First-principles data

## B2 NiMn [No. 221], [110] axis strained uniaxially by +0.8%
rSCAN results
N(E) within ~0.2 eV of EF: 0.551 states/eV per atom
average Fermi velocity: 4.102 10⁵ m/s
DOS spin polarization near EF: -41.95 %
maximum local spin moment: 3.852 μB

## BaAgZnIn [No. 160]
DFT-PBEsol results
N(E) within ~0.2 eV of EF: 0.732 states/eV per atom
average Fermi velocity: 3.999 10⁵ m/s